First-principles data

r2SCAN gives trititanium aluminide (Ti3Al) (space group I4/mmm) a magnetization M of 0.00 μB per atom.